DFT results

PdCuAg2 [P4/mmm] / r2SCAN / reflectance (450 nm): 50 % / reflectance (550 nm): 58 % / reflectance (633 nm): 64 % / reflectance (650 nm): 65 %
triclinic C₁₂H₈P₈ [P-1] / r2SCAN+rVV10 / energy above hull: 152 meV/atom / cohesive energy: 4.92 eV/atom / density: 1.71 g/cm³
rhombohedral HfAu₄Zn₂ [R-3m] / r2SCAN / calculated band gap with spin-orbit coupling: 0.00 eV
orthorhombic Sc₂ZrPt [Cmcm] / r2SCAN / states at the Fermi level: 1.15 per eV per atom
monoclinic Hf₄Nb₂Sn₃C₃ [C2/c] / r2SCAN / field gradient Vzz (Nb): 3.18 ×10²¹ V/m² / field gradient's asymmetry (Nb): 0.39 / quadrupole coupling size (Nb): 24.6 MHz / highest NQR line (Nb): 4.04 MHz
trigonal Na₂NpF₆ [P321] / r2SCAN+U / field gradient Vzz (Na): 0.83 ×10²¹ V/m² / field gradient's asymmetry (Na): 0.10 / quadrupole coupling size (Na): 2.09 MHz / highest NQR line (Na): 1.05 MHz
hexagonal LaCo₆Ge₄ [P-6m2] / r2SCAN / volume: 13.9 Å³/atom
orthorhombic LaSc₂S₄ [Cmcm] / r2SCAN / electrons per atom (filled shells, La 5d): 1.8 / electrons per atom (filled shells, La 4f): 0.2 / band centre from the Fermi level (filled shells, La 4f): -3.34 eV / electrons per atom (filled shells, Sc 3d): 1.7 / electrons per atom (filled shells, S 3p): 4.7 / band centre from the Fermi level (filled shells, S 3p): -4.64 eV
monoclinic TiAu₈Zn₂ [C2/m] / HSE06 / calculated band gap: 0.00 eV
monoclinic VP₄ (vanadium tetraphosphide) [C2/c] / r2SCAN / states at the Fermi level: 0.24 per eV per atom
triclinic Fe₉(PO₄)₈ [P-1] / r2SCAN+U / distance to the next valence band of its spin: 0.79 eV / distance to the valence top of the other spin: 0.40 eV
monoclinic Ba₅GaAt₅ [C2/m] / r2SCAN+rVV10 / field gradient Vzz (Ga): 2.23 ×10²¹ V/m² / field gradient's asymmetry (Ga): 0.39 / quadrupole coupling size (Ga): 9.22 MHz / highest NQR line (Ga): 4.73 MHz
tetragonal Sr₂AuZn₄Ga₃ [P-4m2] / r2SCAN / reflectance (450 nm): 54 % / reflectance (550 nm): 65 % / reflectance (633 nm): 64 % / reflectance (650 nm): 63 %
tetragonal BaYCo₄P₄ [P4/mmm] / r2SCAN / reflectance (450 nm): 36 % / reflectance (550 nm): 43 % / reflectance (633 nm): 47 % / reflectance (650 nm): 47 %
C15H15N5O2 [P-1] / r2SCAN+rVV10 / calculated band gap: 1.58 eV
Nb6SnSb [Pm-3] / r2SCAN / volume: 18.5 Å³/atom
ErFe6Ga6 [Immm] / r2SCAN / mean Bader charge (Er): 1.53 e / mean Bader charge (Fe): -0.09 e / mean Bader charge (Ga): -0.16 e
triclinic Fe₂Ti₃Sb(PO₄)₆ [P1] / r2SCAN+U / mean Bader charge (Fe): 1.58 e / mean Bader charge (Ti): 2.38 e / mean Bader charge (Sb): 2.15 e / mean Bader charge (P): 3.90 e / mean Bader charge (O): -1.49 e
monoclinic Cs₂FeI₄ [P2₁/m] / r2SCAN+U+rVV10 / electrons per atom (filled shells, Cs 5p): 6.0 / band centre from the valence band top (filled shells, Cs 5p): -7.48 eV / electrons per atom (filled shells, Fe 3d): 6.3 / band centre from the valence band top (filled shells, Fe 3d): -3.75 eV / electrons per atom (filled shells, I 5p): 5.6 / band centre from the valence band top (filled shells, I 5p): -1.29 eV
orthorhombic BaB₂S₄ [Cccm] / r2SCAN / r2SCAN gap without the coupling: 2.61 eV
tetragonal K₂AlH₄F [P4/mmm] / r2SCAN / field gradient Vzz (F): 9.46 ×10²¹ V/m² / field gradient's asymmetry (F): 0.00
monoclinic HfZrFeGe₂ [C2/m] / r2SCAN / electrons per atom (filled shells, Hf 5d): 3.1 / band centre from the Fermi level (filled shells, Hf 5d): -2.66 eV / electrons per atom (filled shells, Zr 4d): 3.1 / band centre from the Fermi level (filled shells, Zr 4d): -2.00 eV / electrons per atom (filled shells, Fe 3d): 6.9 / band centre from the Fermi level (filled shells, Fe 3d): -2.40 eV
CsAgNiF5 [Imma] / r2SCAN+U / electrons per atom (filled shells, Cs 5p): 6.0 / band centre from the valence band top (filled shells, Cs 5p): -5.77 eV / electrons per atom (filled shells, Ag 4d): 9.3 / band centre from the valence band top (filled shells, Ag 4d): -3.08 eV / electrons per atom (filled shells, Ni 3d): 8.1 / band centre from the valence band top (filled shells, Ni 3d): -1.93 eV
Co(BF4)F [C2/c] / HSE06 / sizes of the largest moments within atomic spheres (Co): 2.60 μB